Computed values

* Ba14Tm5TaO24 (space group R-3): HSE density 7.01 g/cm³, energy above competing phases 37 meV/atom
* hexagonal Gd2AuAs2 (space group P6_3/mmc): r²SCAN density 9.43 g/cm³, energy above competing phases 126 meV/atom, cohesive energy 4.71 eV/atom, states at Fermi level 0.44 per eV per atom
* zinc-blende lithium bromide: r²SCAN density 2.88 g/cm³, energy above competing phases -919 meV/atom, cohesive energy 3.19 eV/atom; vs observed: LiBr (Fm-3m): cohesive energy = 148.7 kcal/mol; LiBr (phase not stated): density = 3.464 g/cm³ (298 K, cubic)
* tetragonal ErOBr (space group P4/nmm): GGA-PBE density 6.36 g/cm³, energy above competing phases -59 meV/atom
* hexagonal Ni6B2P (space group P-62m): r²SCAN density 7.91 g/cm³, energy above competing phases 73 meV/atom, cohesive energy 5.16 eV/atom, states at Fermi level 0.41 per eV per atom
* MgIn2S4 (space group Imma): r²SCAN density 4.07 g/cm³, energy above competing phases -7 meV/atom, cohesive energy 3.66 eV/atom; vs observed: MgIn2S4 (spinel, Fd-3m): density = 4.132 g/cm³ (X-ray density)
* rhombohedral TiCrNi3Si (space group R3m): r²SCAN density 6.96 g/cm³, energy above competing phases 50 meV/atom, cohesive energy 4.97 eV/atom, states at Fermi level 0.51 per eV per atom
* tetragonal YRe2Si2C (space group P4/mmm): r²SCAN density 9.82 g/cm³, cohesive energy 6.42 eV/atom, states at Fermi level 0.56 per eV per atom